compound; space group; method; result
Bi2In4S9; No. 11; r2SCAN+rVV10; distance to the next valence band 0.00 eV
Co(O2)F4; No. 2; r2SCAN+U+rVV10; largest spin moment within a sphere 2.81 μB
MgCo4(P2O7)4; No. 1; r2SCAN+U; "energy above hull 113 meV/atom; density 3.18 g/cm³"
Ni5Cu6Zn; No. 65; r²SCAN; states at the Fermi level 0.37 per eV per atom